Simulation summary

GGA-PBEsol gives TiTaWRu (space group P4mm) a ΔE_f of -0.3 eV/atom.
HSE06 gives Fe2P-type Pt₂Ge (space group P-62m) a ΔE_f of -0.5 eV/atom.
HSE06 predicts that Hf2W3Pt (space group R-3m) has a ΔE_f of -0.3 eV/atom.
OFR2 predicts that V3Co2Ir (space group C2/m) has a ΔE_f of -0.3 eV/atom.
HSE06 predicts that Ir1 Ru2 (space group P-6m2) has a ΔE_f of 0.0 eV/atom.
SevenNet-0+D3(BJ) (machine-learned potential) gives In2AlGaNAs3 (space group Cm) a ΔE_f of -0.2 eV/atom.
r²SCAN+rVV10 gives In5 Ni2 Sn1 Sr2 (space group C2) a ΔE_f of -0.4 eV/atom.
vdW-DF2 predicts that Cl1 Te1 Y1 (space group P4/nmm) has a ΔE_f of -1.9 eV/atom.
HSE06 gives AuPdSn (space group Imm2) (remark: doubtful: it relaxed to a cell whose proportions differ from the given one's by over 8%) a ΔE_f of -0.3 eV/atom.
TPSS gives Zr4N2TeSe (space group P-6m2) a ΔE_f of -1.4 eV/atom.
AM05 predicts that Ag1 Cd1 Zr2 (space group P4/mmm) has a ΔE_f of -0.1 eV/atom.
r²SCAN predicts that AgSnSeF (space group P4/nmm) has a ΔE_f of -1.0 eV/atom.
MACE-MPA-0 (machine-learned potential) predicts that Zn2Cd2STe3 (space group C2) has a ΔE_f of -0.5 eV/atom.
r²SCAN gives Cu1 Ga1 Ge1 (space group F-43m) a ΔE_f of 0.0 eV/atom.
SOGGA predicts that Zr2VB4 (space group Immm) has a ΔE_f of -0.8 eV/atom.
mBEEF predicts that N5 Nb4 Ta1 (space group P-6m2) has a ΔE_f of -1.2 eV/atom.
HSE06 predicts that Cr1 W3 (space group Pm-3n) (remark: doubtful: it includes the strain energy of another functional's geometry) has a ΔE_f of 0.4 eV/atom.
LDA gives Au1 Hf2 Rh1 (space group P4/mmm) (remark: doubtful: it includes the strain energy of another functional's geometry) a ΔE_f of -0.7 eV/atom.
r²SCAN+rVV10 predicts that B4 Hf1 Y1 (space group P6/mmm) has a ΔE_f of -0.9 eV/atom.
TM gives Ge4 Ti1 V1 (space group F222) a ΔE_f of -0.5 eV/atom.
OFR2 gives Mg2 Pd1 Sc2 (space group I4/mmm) a ΔE_f of -0.4 eV/atom.
HSE06 predicts that F6 Na1 Ru1 (space group R-3) (remark: doubtful: it relaxed to a cell whose proportions differ from the given one's by over 8%) has a ΔE_f of -2.2 eV/atom.
rVV10 gives HfSnS2Te2 (space group P3m1) a ΔE_f of -0.6 eV/atom.
r²SCAN gives ScInNb2O8 (space group P2) a ΔE_f of -3.0 eV/atom.
HSE06 gives Au5 In1 (space group P-62m) a ΔE_f of -0.1 eV/atom.
HSE06 gives Al1 Ga2 Mo1 (space group I4/mmm) a ΔE_f of -0.1 eV/atom.
LDA predicts that Na2 S4 Si1 Zn1 (space group I-4) (remark: doubtful: it includes the strain energy of another functional's geometry) has a ΔE_f of -1.0 eV/atom.
PET-MAD-S 1.6 (machine-learned potential) gives MgCd3TeS2Se (space group Pm) a ΔE_f of -0.9 eV/atom.
LDA gives La2 Mg1 O6 Sn1 (space group R-3) a ΔE_f of -3.0 eV/atom.
r²SCAN gives La2 Li3 Mg1 Pd4 (space group C222) a ΔE_f of -0.6 eV/atom.
r²SCAN predicts that AuAg4 (space group Immm) has a ΔE_f of 0.0 eV/atom.
r²SCAN predicts that BaAuZnIn (space group R3m) has a ΔE_f of -0.5 eV/atom.